formula; space group; case; functional; remark; result
hydroxylated h-La2O3(0001) with 10.0 OH nm⁻²; -; "C atom (in C2H3O2; bonded to 2 O and C) of reacted acetic acid (split into C2H3O2 (on La) and H (on O)), coverage 0.83 per nm²"; PBEsol ΔSCF on r²SCAN+rVV10 geometries; "not checked against measurements; one of several forms of this termination; the surface is metastable, as it has a lower form; other products may be lower; a little less sure, as it converged slowly"; core-level C 1s binding-energy shift (relative to C bonded to 2 O and C in gaseous AcOH) -2.86 eV
a free-standing (001) film of 6 cation layers cut from monoclinic (P21/c) ZrO2; -; 2×1 cell, bare, doped with 1 Sn for Zr per 54 Å² cell, dopants in the second cation layer; r²SCAN+rVV10; "not checked against measurements; the k-mesh can miss a band edge"; "ionisation energy (face near the dopants) 8.06 eV; ionisation energy (far face) 7.93 eV; electron affinity (face near the dopants) 4.03 eV; electron affinity (far face) 3.90 eV; calculated band gap (counting any surface states) 4.03 eV"
zincblende gallium antimonide; F-43m, no. 216; Be_Ga–H_i pair, in its lowest form at each charge; HSE; not checked against measurements; "change in formation energy at a hydrostatic volume change of -1.5% (charge 0) -11 meV; change in formation energy at a hydrostatic volume change of +1.5% (charge 0) 10 meV; change in formation energy at -2% biaxial strain in the (001) plane in the most favourable orientation (charge 0) -26 meV; change in formation energy at +2% biaxial strain in the (001) plane in the most favourable orientation (charge 0) 11 meV; change in formation energy at -1% strain under uniaxial stress along [110] in the most favourable orientation (charge 0) -12 meV; change in formation energy at +1% strain under uniaxial stress along [110] in the most favourable orientation (charge 0) -5 meV"
SiO2 on Si3N4; -; "Si atom (bonded to 1 O at 1.62 Å and 3 N at 1.73 to 1.79 Å; bonded to the added O; 3.1 Å into the amorphous Si3N4 from the interface) at interstitial O (charge 0; 2.9 Å into the amorphous Si3N4 from the interface) in a stack"; HSE06 ΔSCF; "atoms' shifts narrowly missed their lab check; one small model of the interface; atoms move off their sites; the frozen core made Si's shifts 12% too large in test molecules"; core-level Si 2p binding-energy shift (relative to the same atom without the defect) 0.34 eV
hydroxylated monoclinic-phase HfO2(-111) at 2.3 terminal plus 2.3 bridging OH per nm²; -; reaction OH* + MeOH → OMe* + H2O (surface group's replacement), 1.31 nm² cell; transition-state theory on HSE06-D3(BJ)//r²SCAN+rVV10; "not checked against measurements; the barrier may be largely the molecule's release from another site; the products lie above the transition state"; "log10 of the rate constant of crossing the barrier in s⁻¹ (from the adsorbed state, 100 °C) 6.9; log10 of the rate constant of crossing the barrier in s⁻¹ (from the adsorbed state, 200 °C) 8.1; log10 of the rate constant of crossing the barrier in s⁻¹ (from the adsorbed state, 300 °C) 8.9; log10 of the rate constant of crossing the barrier in s⁻¹ (from the adsorbed state, 400 °C) 9.5"
the reaction IrF* → Ir* + F* on Si-terminated IrSi(011) (axes b < a < c) precovered with 5.1 F per nm²; -; 1.57 nm² cell; harmonic transition-state theory on optB88-vdW//rev-vdW-DF2; "the same calculation in rev-vdW-DF2 missed its lab check on clean surfaces' barriers; the surface itself rearranges"; "log10 of the forward rate constant in s⁻¹ (200 °C) 7.2; log10 of the forward rate constant in s⁻¹ (300 °C) 8.0; log10 of the forward rate constant in s⁻¹ (400 °C) 8.6"
amorphous In-Ga-Zn oxide (In:Ga:Zn = 3:1:1); -; "O atom (of a hydroxyl; neighbours In at 2.21 Å (which has 6 O), In at 2.23 Å (6 O), In at 2.29 Å (6 O); H at 0.972 Å; 0.97 Å from the defect) at interstitial H (charge +1; as a hydroxyl; nearest metals In at 2.6 Å, In at 2.6 Å, In at 2.6 Å, Ga at 2.7 Å and In at 2.8 Å), 1 eV broadening, energy scale calibrated to ZnO's measured peak"; LAK with a full core hole on r²SCAN geometries; "such values missed their lab check; a learned potential made the glass; includes a lasting rearrangement of the glass"; "onset of the O K-edge absorption (where the cross-section reaches 0.25 Mb) 533.66 eV; centroid of the O K-edge absorption (over 528 to 548 eV) 539.04 eV; peak energy of the O K-edge absorption (1st of 2 peaks) 535.9 eV; peak energy of the O K-edge absorption (2nd of 2 peaks) 540.7 eV"
B3 (zinc blende) Al0.75Sc0.25N with 8.33% of the anion sites substituted by As; -; stress-free, one quasi-random Al36Sc12N44As4 cell; HSE06 on r²SCAN+rVV10 geometries; not checked against measurements; energy relative to the wurtzite phase 113.7 meV per formula unit